Simulation summary

Sc2InN3 in Pmmn, (001) surface, 9.6 Å film
functional: DFT-HSE06
conduction band minimum below the vacuum level: 4.20 eV

AsP5, neutral P-on-As antisite in a sheet, 30-atom cell
functional: DFT-HSE06
remark: doubtful
conduction band minimum below the vacuum level: 3.89 eV

Ca2WO5 in C2, (001) face, 21.5 Å thick layer
functional: HSEsol
conduction band minimum below the vacuum level: 1.32 eV

ScVO3 in Pnma, (001) face, 5.0 Å thick layer
functional: DFT-HSE06
conduction band minimum below the vacuum level: 2.79 eV